Compound  Symmetry  System  Method  Remark  Energy of substitution [eV]
MnAl12  Im-3  Si substituting for Mn, 1 in 4  rSCAN  doubtful: it includes the strain energy of another functional's geometry  3.27
intermetallic Au2CuSn  R3m  platinum substituting for gold (Pt_Au) (10-fold site), 1 out of 16  HSE06  -  -0.68
PdCuTe4  P2/m  Se substituting for Te (next to 1 Cu and 2 Pd), 1 in 32  PBEsol  doubtful: this method may have relaxed the cell to another structure than the given one  0.11
Hf2ZrS4Se2  P3m1  I substituting for Se (next to 3 Hf), 1 in 8  HSE06+D3(BJ)  -  0.49